Simulation summary

formula; case; functional; result
the reactant complex of the gas-phase ligand exchange Sn(CH3)2Cl2 + Al(CH3)3 → Sn(CH3)3Cl + Al(CH3)2Cl; singlet; ωB97X-D3(BJ); "Sn–Cl distance (bond broken in the reaction) 2.38 Å; Mayer bond index of the Sn-Cl bond that the reaction cleaves 0.76; Al–C distance (bond broken in the reaction) 1.98 Å; Mayer bond index of the Al-C bond that the reaction cleaves 0.97; Sn–C separation for the bond created by the reaction 3.36 Å; Mayer bond order for the tin–carbon bond established in the course of the reaction 0.06"
the reactant complex of the gas-phase protolysis Sn(NH2)Cl3 + NH3 → Sn(NH2)2Cl2 + HCl; singlet; ωB97X-D3(BJ); "Sn–Cl distance (bond broken in the reaction) 2.32 Å; Mayer bond index of the Sn-Cl bond that the reaction cleaves 0.94; H–N distance (bond broken in the reaction) 1.02 Å; Mayer bond index of the H-N bond that the reaction cleaves 0.97; Sn–N separation for the bond created by the reaction 2.38 Å; Mayer bond order for the tin–nitrogen bond established in the course of the reaction 0.39"